Calculated properties

crystal	space group	case	method	result
Al3Ir4Zn	Im-3m	spin-orbit: if heavy	the Boltzmann equation for a metal (r2SCAN, scaled by Ziman's formula, with PBEsol's spin-orbit correction)	phonon-limited resistivity at 77 K from the Ziman formula (r2SCAN, including any spin-orbit correction) 0.40 μΩ·cm
AlMnSi	I4mm	-	r2SCAN meta-GGA	mass density 5.13 g cm⁻³; cohesive energy of the solid 4.12 eV per atom
half-Heusler GaLiSn	F-43m	-	r2SCAN+rVV10	net spin moment 0.00 μ_B/atom
AcAl2CdMg	P4_2/mmc	spin-orbit: if heavy	the bands' velocities (r2SCAN, with PBEsol's spin-orbit correction)	Drude plasma frequency from r2SCAN, SOC-corrected where applicable 3.96 eV